{"formula": "Mo3Se4", "sg": "R-3", "case": "Te substituting for Se (3-fold site), 6.25% Te", "xc": "r2SCAN meta-GGA", "lattice parameter along the a axis [Å]": 9.828, "c-axis length [Å]": 11.28, "average distance from the dopant site to its 3 nearest neighbors [Å]": 2.739, "atomic volume change ΔΩ/Ω0 [%]": 1.748}
{"formula": "NaAg2BiBr6", "sg": "R3", "case": "Zn on the Na site (ZnNa), 1 in 4", "xc": "r2SCAN meta-GGA", "lattice parameter along the a axis [Å]": 7.205, "c-axis length [Å]": 19.86, "average distance from the dopant site to its 6 nearest neighbors [Å]": 2.740, "atomic volume change ΔΩ/Ω0 [%]": -1.405}
{"formula": "Fe2CoAl4", "sg": "I4/mmm", "case": "Ni on the Al site (NiAl), 1 in 16", "xc": "r2SCAN meta-GGA", "lattice parameter along the a axis [Å]": 5.609, "c-axis length [Å]": 5.657, "average distance from the dopant site to its 6 nearest neighbors [Å]": 2.425, "atomic volume change ΔΩ/Ω0 [%]": -0.775}
{"formula": "CaLa2CoBi", "sg": "P2/m", "xc": "r2SCAN meta-GGA", "lattice parameter along the a axis [Å]": 5.103, "b-axis lattice constant [Å]": 5.100, "c-axis length [Å]": 5.603}
{"formula": "Fe3Si", "sg": "Fm-3m", "case": "In substituting for Si, 12.5% In", "xc": "GGA-PBEsol", "lattice parameter along the a axis [Å]": 5.581, "average distance from the dopant site to its 8 nearest neighbors [Å]": 2.526, "atomic volume change ΔΩ/Ω0 [%]": 2.877}
{"formula": "Pd3In", "sg": "Pm-3m", "case": "Cu on the In site (CuIn), 25% Cu", "xc": "r2SCAN meta-GGA", "lattice parameter along the a axis [Å]": 3.962, "average distance from the dopant site to its 12 nearest neighbors [Å]": 2.773, "atomic volume change ΔΩ/Ω0 [%]": -2.801}
{"formula": "NiO", "sg": "R-3m", "case": "S on the O site (SO), 1 in 14", "xc": "GGA-PBEsol", "lattice parameter along the a axis [Å]": 2.953, "c-axis length [Å]": 7.167, "average distance from the dopant site to its 6 nearest neighbors [Å]": 2.170, "atomic volume change ΔΩ/Ω0 [%]": 3.182}
{"formula": "Mg2ZrTiO6", "sg": "R3", "xc": "r2SCAN meta-GGA", "lattice parameter along the a axis [Å]": 5.175, "c-axis length [Å]": 27.99, "calculated density [g/cm³]": 4.354, "average nearest-neighbor distance ⟨dNN⟩ [Å]": 1.968, "mean interatomic distance between zirconium and its 6 nearest neighbouring atoms [Å]": 2.109}